DFT (PBEsol) run on SnAlNi (space group I4mm) finished: density of states within about 0.2 eV of the Fermi level = 0.529 states/eV per atom, mean Fermi velocity = 7.407 10⁵ m/s
r2SCAN meta-GGA run on Ba3Ni2O5 (space group Cmmm), on the lattice of Sr3Ni2O5 finished: density of states within about 0.2 eV of the Fermi level = 0.409 states/eV per atom, largest spin moment on one atom = 0.001 μB